{"compound": "Al2Mg6Sr", "space_group": "P4/mmm", "system": "Ca substituting for Sr (Ca_Sr), substituted fraction x = 1/4", "method": "rev-vdW-DF2", "electronic density of states near the Fermi level (within about 0.4 eV) [states/eV per atom]": 0.420}
{"compound": "Ni2HfSi2", "space_group": "I4/mmm", "system": "W substituting for Hf (W_Hf), substituted fraction x = 1/9", "method": "optPBE-vdW", "electronic density of states near the Fermi level (within about 0.4 eV) [states/eV per atom]": 0.541}
{"compound": "Pt7Mg", "space_group": "Fm-3m", "system": "Fe substituting for Pt (Fe_Pt) (next to 12 Pt), 14.3% Fe doping", "method": "PBEsol+SOC", "electronic density of states near the Fermi level (within about 0.4 eV) [states/eV per atom]": 0.869, "total spin moment m_s of the cell [μ_B]": 4.072, "highest spin magnetic moment among all atomic sites [μ_B]": 3.193, "maximum absolute local orbital moment [μ_B]": 0.058}
{"compound": "BaPdGeSi2", "space_group": "I4mm", "system": "(100) surface, 8.8 Å film", "method": "GGA-PBEsol", "work function Φ [eV]": 3.70}
{"compound": "PbHfSr2O6", "space_group": "P21/c", "system": "F substituting for O (F_O) (site 2 of 3), substituted fraction x = 1/24", "method": "HSE", "calculated widest band gap in the vicinity of the Fermi level [eV]": 2.534, "calculated HOMO-LUMO energy gap ΔE_HL [eV]": 0.000}
{"compound": "IrRu", "space_group": "I41/amd", "system": "(110) face, t_film = 9.4 Å", "method": "MS-PBEl", "electronic density of states near the Fermi level (within about 0.2 eV) [states/eV per atom]": 1.261}
{"compound": "In2AuPt2La3Mg", "space_group": "Amm2", "system": "Ag substituting for In (Ag_In), substituted fraction x = 1/8", "method": "r2SCAN+D3(BJ)-ATM", "remark": "doubtful: it includes the strain energy of another functional's geometry", "substitution energy [eV]": 0.66}
{"compound": "HfTiS3Se", "space_group": "Cm", "system": "P substituting for S (site 6 of 6), 1 in 18", "method": "rVV10", "substitution energy [eV]": 2.16}
{"compound": "MnLiF4", "space_group": "P21/c", "system": "(010) face, t_film = 11.6 Å", "method": "HISS", "conduction band minimum below the vacuum level [eV]": 4.91}
{"compound": "ZnNaKO2", "space_group": "C2/c", "system": "(001) face, t_film = 6.7 Å", "method": "HSE", "calculated E_g [eV]": 2.95}
{"compound": "RbAuCdS2", "space_group": "Pcca", "system": "(001) surface, 3.5 Å film", "method": "HSE", "E_vac − E_VBM [eV]": 5.48}
{"compound": "Cu3Ni3Co11Fe", "space_group": "P3", "system": "well-separated dopants", "method": "GGA-PBEsol", "electronic density of states near the Fermi level (within about 0.4 eV) [states/eV per atom]": 0.975, "spin polarisation in the vicinity of the Fermi level [%]": -49.92, "total spin moment m_s of the cell [μ_B]": 43.62, "highest spin magnetic moment among all atomic sites [μ_B]": 2.425, "E(pair) − E(isolated defects) [eV]": 0.061}
{"compound": "Ga2Al5PAs6", "space_group": "Cm", "system": "neutral Al vacancy (site 4 of 5), 28-atom cell", "method": "DD-r2SCANH", "remark": "doubtful", "total spin moment m_s of the cell [μ_B]": 0.500, "highest spin magnetic moment among all atomic sites [μ_B]": 0.104}
{"compound": "Al2GaIn3N6", "space_group": "R3", "system": "neutral Al on the In site (Al_In), 24-atom supercell, elemental reference states", "method": "PET-OMat-S (machine-learned potential)", "E_f [eV]": -3.19}
{"compound": "Al4Pt2Ti", "space_group": "R-3m", "method": "HSE", "remark": "doubtful: it includes the strain energy of another functional's geometry", "heat of formation [eV per atom]": -1.00}
{"compound": "ScHCl", "space_group": "R-3m", "system": "neutral interstitial Cl (Cl_i), 24-atom supercell, elemental reference states", "method": "PET-OMAD-S (machine-learned potential)", "remark": "doubtful: it includes the strain energy of another functional's geometry", "E_f [eV]": 0.42}
{"compound": "K2Fr4I3Cl3", "space_group": "P-3m1", "method": "SG4", "harmonic average of the effective mass of holes over crystal directions [mₑ]": 2.776, "Voigt–Reuss–Hill shear modulus [GPa]": 4.95, "Young's modulus E in the Hill approximation [GPa]": 12.84, "elastic modulus C11 [GPa]": 15.47, "elastic modulus C12 [GPa]": 6.78, "elastic modulus C13 [GPa]": 8.64}
{"compound": "CaTi2O4", "space_group": "Cmcm", "system": "Bi substituting for Ca, 1 in 6", "method": "GGA-PBEsol", "electronic density of states near the Fermi level (within about 0.4 eV) [states/eV per atom]": 0.428}
{"compound": "CrAg3S4", "space_group": "I-42m", "system": "neutral S vacancy, 32-atom cell", "method": "PBEsol+DMFT", "long-time d-shell moment in the paramagnet (maximum over sites) [μ_B]": 1.509, "max. instantaneous d moment [μ_B]": 2.404}
{"compound": "Pd4RhCa5", "space_group": "P4/mmm", "system": "(110) face, t_film = 9.9 Å", "method": "GGA-PBEsol", "surface energy γ [J/m2]": 0.89}
{"compound": "IrSc3O6", "space_group": "R-3", "method": "GW (G₀W₀@r2SCAN)", "calculated widest band gap in the vicinity of the Fermi level [eV]": 3.922, "calculated HOMO-LUMO energy gap ΔE_HL [eV]": 3.922}
{"compound": "AgPt3La2Ge4", "space_group": "C222", "system": "Zn substituting for Ge (Zn_Ge) (site 3 of 3), substituted fraction x = 1/12", "method": "r²SCAN", "electronic density of states near the Fermi level (within about 0.4 eV) [states/eV per atom]": 0.445}
{"compound": "Cu4Pd4Mn", "space_group": "I4/mmm", "method": "OFR2", "remark": "doubtful: it includes the strain energy of another functional's geometry", "heat of formation [eV per atom]": -0.14}
{"compound": "SnAg7Au3", "space_group": "P3m1", "system": "neutral interstitial Sn (Sn_i), 33-atom supercell, elemental reference states", "method": "TM", "remark": "doubtful: it includes the strain energy of another functional's geometry", "E_f [eV]": -1.46}
{"compound": "AlInS3", "space_group": "P63/mmc", "system": "neutral In vacancy (V_In), simulation box of 30 atoms", "method": "r²SCAN", "total spin moment m_s of the cell [μ_B]": 2.964, "highest spin magnetic moment among all atomic sites [μ_B]": 0.340}
{"compound": "Ca6Ag16N", "space_group": "Im-3m", "system": "neutral Ag interstitial, 46-atom cell", "method": "GGA-PBEsol", "electronic density of states near the Fermi level (within about 0.4 eV) [states/eV per atom]": 0.364}
{"compound": "CaTi2In4", "space_group": "I4/mmm", "method": "HSE03", "electronic density of states near the Fermi level (within about 0.4 eV) [states/eV per atom]": 0.657, "Γ-point frequency of the computational cell's topmost phonon branch [cm-1]": 203.4}
{"compound": "AuSrP", "space_group": "Cmc21", "system": "(010) face, t_film = 11.5 Å", "method": "GGA-PBEsol", "calculated E_g [eV]": 0.00}
{"compound": "VTi4Ge3", "space_group": "I4/mcm", "method": "PET-OMAD-S (machine-learned potential)", "Voigt–Reuss–Hill shear modulus [GPa]": 69.00, "Young's modulus E in the Hill approximation [GPa]": 177.9, "elastic modulus C11 [GPa]": 268.4, "elastic modulus C12 [GPa]": 102.8, "elastic modulus C13 [GPa]": 68.77, "elastic modulus C33 [GPa]": 251.8}
{"compound": "YPd5Si", "space_group": "P4/mmm", "system": "neutral Si-on-Pd antisite (11-fold site), 28-atom cell, from the pure elements", "method": "DFT-LDA", "remark": "doubtful: it includes the strain energy of another functional's geometry", "E_f [eV]": 1.54}
{"compound": "Ga11GeSe6S6", "space_group": "P3", "system": "intermediate pair configuration", "method": "HSE06+D3(BJ)", "calculated widest band gap in the vicinity of the Fermi level [eV]": 1.696, "calculated HOMO-LUMO energy gap ΔE_HL [eV]": 1.696}
{"compound": "Ni2Pt5CoFe2", "space_group": "P2/m", "system": "neutral Pt vacancy (V_Pt) (next to 6 Fe, 2 Ni and 4 Pt), simulation box of 40 atoms", "method": "GGA-PBEsol", "electronic density of states near the Fermi level (within about 0.4 eV) [states/eV per atom]": 1.166, "spin polarisation in the vicinity of the Fermi level [%]": -44.32, "total spin moment m_s of the cell [μ_B]": 43.49, "highest spin magnetic moment among all atomic sites [μ_B]": 2.990}